Simulation summary

r2SCAN with HSE06 band edges predicts that a Zr_Sm center in Pb2SmAl3O8 in Pn-3m, no. 224 (remark: further charges may be stable; The perfect crystal gains by a distortion that a defect or a carrier set off in another calculation, so it is probably unstable at 0 K, and these numbers are for the undistorted form; 4f levels left out) has a transition level above valence band (+1/0) of 3.46 eV and a transition level below conduction band (+1/0) of 0.61 eV.
DD-RSH-CAM predicts that a V_Ba center in BaZn3Sn4O12 in Im-3, no. 204 (remark: further charges may be stable) has a transition level above valence band (+2/0) of 1.39 eV, a transition level below conduction band (+2/0) of 2.72 eV, a transition level above valence band (0/-2) of 1.58 eV and a transition level below conduction band (0/-2) of 2.53 eV.
r²SCAN predicts that YHfRu2(001) in P4/mmm, no. 123 (terminated by Ru over Hf) has a work function of 4.03 eV.
r2SCAN with HSE06 band edges gives a V_N center in Sr3GaN3 in P6_3/m, no. 176 (remark: further charges may be stable) a zero phonon line (electron capture at charge +2) of 0.89 eV, a relaxation energy (electron capture at charge +2) of 0.40 eV, a mean phonon energy (electron capture at charge +2) of 39 meV, a lower bound on the Huang Rhys factor (electron capture at charge +2) of 10.3, a classical barrier to nonradiative capture (electron capture at charge +2) of 0.15 eV and an emission peak if radiative (electron capture at charge +2) of 0.49 eV.
r²SCAN predicts that a statistically disordered mixed crystal of Cr0.5V0.5Si2 in P6_222, no. 180 has a mean nearest neighbour distances (V–Si) of 2.54 Å and a mean nearest neighbour distances (Cr–Si) of 2.53 Å.
r²SCAN gives SrMo6S8(10-11) in R-3, no. 148 (terminated by half a plane of Sr over S) a work function of 3.92 eV.
r2SCAN+rVV10 with HSE06 band edges predicts that a Cl_S center in antimony trisulfide in P-1, no. 2 (2i Wyckoff site with reduced coordinates (0.06, 0.09, 0.38)) (remark: further charges may be stable) has a zero phonon line (hole capture at charge -1) of 1.46 eV, a relaxation energy (hole capture at charge -1) of 0.89 eV, an emission peak if radiative (hole capture at charge -1) of 0.57 eV and an emission width at 300 K (hole capture at charge -1) of 0.51 eV.
r²SCAN predicts that 4H-germanium(10-10) in P6_3/mmc, no. 194 (terminated by Ge over 2 Ge) has a work function of 4.68 eV. Measurements on Ge (cubic, Fd-3m) find a work function of 4.8 eV (300 K).
r2SCAN+rVV10 predicts that lithium tetrabromogallate(13-3) in P2_1/c, no. 14 (terminated by 0.5 Br (out of LiGaBr4) over half a plane of LiGaBr4, LiGaBr3.5 (out of LiGaBr4) and LiGaBr4) has an outer atoms move out from slab middle (Br) of -0.15 Å.
r2SCAN with HSE06 band edges gives a V_In center in Cu3In2GaSe6 in C2, no. 5 (Wyckoff position 2a (0, 0.5, 0)) (remark: further charges may be stable) a transition level above valence band (+1/-1) of 0.06 eV, a transition level below conduction band (+1/-1) of 0.89 eV, a transition level above valence band (-1/-2) of 0.31 eV, a transition level below conduction band (-1/-2) of 0.65 eV, a transition level above valence band (-2/-3) of 0.59 eV and a transition level below conduction band (-2/-3) of 0.36 eV.
r²SCAN gives MgHfRhIn(100) in P4mm, no. 99 (terminated by half a plane of RhIn over MgHf) a surface energy of 1.57 J/m2.
r²SCAN gives the (10-10) surface of LaTaGe3 in P63/mmc (ending in Ge over La) an outer atoms move out from slab middle (Ge) of 0.04 Å.
r2SCAN with HSE06 band edges predicts that Ga on Be's site in zinc-blende BeS in F-43m (remark: further charges may be stable) has a unpaired electrons (charge +1) of 0.00 and a unpaired electrons (charge 0) of 1.
HSE gives a V_Ga center in IGZO in P2/m, no. 10 (long-range-ordered alloy) (remark: the host may rearrange around v_Ga(0); v_Ga can rearrange into a lower defect) a transition level above valence band (0/-3) of 1.64 eV and a transition level below conduction band (0/-3) of 1.34 eV.
HSE predicts that a statistically disordered mixed crystal of MgS0.622Se0.378 in F-43m, no. 216 has a computed band gap of 4.03 eV.
r²SCAN gives the (10-11) surface of Ti5Si3B in P63/mcm (ending in half a plane of Ti2B over TiSi) an outer atoms move out from slab middle (Ti) of -0.18 Å and an outer atoms move out from slab middle (B) of -0.35 Å.